With rev-vdW-DF2, we obtain for the band of the antisymmetric Al-O stretch of O bonded to three Al and Hf (mixed with the symmetric Hf-O stretch of O bonded to three Al and Hf; Al-O stretch of O bonded to three Al and Hf; the higher in wavenumber of 2 such; one mode per cell) at the reacting site before the step HfCl3* → HfCl2* + Cl* (earlier: HfCl4 dissociates at its bond to Cl) on clean (0001) face of α-phase Al2O3 (1.4 nm² supercell) (remark: other bonds also changed, which the equation doesn't show) an average length of the stretching bonds of 1.815 Å.
With r2SCAN+rVV10, we obtain for the band of the O-H stretch of OH bonded to Si (one mode per cell) at the reacting site before the step O-Hf(C5H5)(OH)2* + H2O → O-Hf(OH)3* + CpH (earlier: HfCp(NMe2)3 binds at O-H and loses NMe2 as HNMe2, then H2O replaces the grafted group's NMe2 with OH, releasing HNMe2 (twice)) on α-cristobalite SiO2(101) with 4.9 single silanols per nm² (1.6 nm² cell) an average length of the stretching bonds of 0.964 Å and an axial component of the bond's Cartesian interatomic force constant of 49.0 eV/Å².
With r2SCAN+rVV10, we obtain for the band of the O-H stretch of hydrogen-bonded OH bonded to two Zn (one mode per cell) at the reacting site after the step O-H* + O-WF5* → (O)2WF4* + HF (earlier: WF6 binds at O-H and loses F as HF) on amorphous InGaZnO4 surface model (OH coverage = 6.9 nm⁻²) (1.2 nm² supercell) (remark: one small patch, and a learned potential made the glass; the product may have lower forms) an average length of the stretching bonds of 0.971 Å, an axial component of the bond's Cartesian interatomic force constant of 45.1 eV/Å² and a H···F hydrogen-bond length of 1.76 Å.
Calculations on the band of the Hf-O stretch of OH bonded to two Hf (one mode per cell) at the reacting site before the step O-MoF5* + H2O → O-MoF4(OH)* + HF (earlier: MoF6 binds at O-H and loses F as HF) on hydroxylated m-HfO2(-111) with 2.3 terminal and 2.3 bridging OH groups per nm² (1.3 nm² supercell) with r2SCAN+rVV10 (remark: other bonds also changed, which the equation doesn't show) yield an average length of the stretching bonds of 2.080 Å and an axial component of the bond's Cartesian interatomic force constant of 9.4 eV/Å².
Calculations on the band of the antisymmetric N-H stretch of weakly hydrogen-bonded NH2 bonded to Hf and Si (one mode per cell) at the reacting site after the step N-H* + HfBr4 → N-HfBr3* + HBr on (0001) surface of β-Si3N4 bearing 6.0 NH2 and 6.0 NH per square nanometer (1.5 nm² supercell) with PBEsol (remark: the product may have lower forms) yield an average length of the stretching bonds of 1.027 Å.
Calculations on the band of the antisymmetric C-H stretch of CH3 bonded to three Mo (the lower in wavenumber of 2 such; one mode per cell) at the reacting site after the step AlMe3 → AlMe2* + Me* on bare molybdenum (110) substrate (1.1 nm² supercell) with PBEsol (remark: the product may have lower forms) yield an average length of the stretching bonds of 1.136 Å.
Calculations on the band of the Ge-B stretch of BH2 bonded to Ge and Si (mixed with the Si-B stretch of BH2 bonded to Ge and Si; one mode per cell) at the reacting site after the step B2H6(g) → BH3* + BH3(g) (at the two atoms of one dimer (bare Si and bare Ge)) on otherwise H-covered Si(001)-2×1 (2.4 nm² cell) with r2SCAN+rVV10 (remark: the product may have lower forms) yield an average length of the stretching bonds of 2.109 Å, an axial component of the bond's Cartesian interatomic force constant of 6.7 eV/Å² and a participation of the named motion in the band of 56 %.
With PBEsol, we obtain for the band of the Ru-Ti stretch of Ti bonded to three Cl and Ru (mixed with the Ti-Cl stretch of Cl bonded to two Ru and Ti; one mode per cell) at the reacting site after the step TiCl4 → TiCl3* + Cl* on bare ruthenium (0001) substrate (1.0 nm² supercell) (remark: the product may have lower forms) an average length of the stretching bonds of 2.184 Å.
With PBEsol, we obtain for the band of the antisymmetric N-C stretch of CH3 bonded to N (mixed with the rock of CH3 bonded to N; the 3rd highest in wavenumber of 3 such; 2 modes per cell) at the reacting site after the step Hf(NMe2)4 → Hf(NMe2)3* + NMe2* on AlN(10-10), clean surface (0.9 nm² supercell) (remark: the product may have lower forms) an average length of the stretching bonds of 1.468 Å.
With PBEsol, we obtain for the band of the symmetric Ir-N stretch of N bonded to two C and two Ir (mixed with the skeletal bend at Si bonded to three C and Ir; one mode per cell) at the reacting site before the step SiMe3* → SiMe2* + Me* (earlier: SiMe3(NMe2) dissociates at its bond to NMe2) on bare iridium (111) substrate (1.0 nm² supercell) an average length of the stretching bonds of 2.119 Å.
Calculations on the band of the antisymmetric C-H stretch of CH3 bonded to Al (2 modes per cell) at the reacting site before the step Cl* + AlMe2* → AlMe2Cl (earlier: AlMe2Cl monomer dissociates at its bond to Cl) on bare rhodium (111) substrate (1.0 nm² supercell) with PBEsol yield an average length of the stretching bonds of 1.103 Å.
With r2SCAN+rVV10, we obtain for the band of the W-O stretch of O bonded to Mo and three W (mixed with the Mo-O stretch of O bonded to Mo and three W; the highest in wavenumber of 3 such; one mode per cell) at the reacting site after the step MoO2Cl* → MoO2* + Cl* (earlier: MoO2Cl2 dissociates at its bond to Cl) on bare tungsten (110) substrate (1.1 nm² supercell) (remark: other bonds also changed, which the equation doesn't show; the product may have lower forms) an average length of the stretching bonds of 2.116 Å and an axial component of the bond's Cartesian interatomic force constant of 8.3 eV/Å².
Calculations on the band of the symmetric Mo-N stretch of N bonded to three Ga and Mo (mixed with the Ga-N stretch of N bonded to three Ga and Mo; one mode per cell) at the reacting site after the step MoO2Cl2 → MoO2Cl* + Cl* on GaN(10-10), clean surface (1.0 nm² supercell) with rev-vdW-DF2 (remark: the product may have lower forms) yield an average length of the stretching bonds of 2.014 Å.
With r2SCAN+rVV10, we obtain for the band of the symmetric Mo-O stretch of O bonded to Mo and two Zr (mixed with the skeletal bend at Zr bonded to seven O; skeletal bend at Zr bonded to six O; one mode per cell) at the reacting site after the step O-H* + MoO2Cl2 → O-MoO2Cl* + HCl on hydroxylated m-ZrO2(001) surface at a bridging OH coverage of 7.5 nm⁻² (1.1 nm² supercell) (remark: the product may have lower forms) an average length of the stretching bonds of 1.986 Å and an axial component of the bond's Cartesian interatomic force constant of 7.9 eV/Å².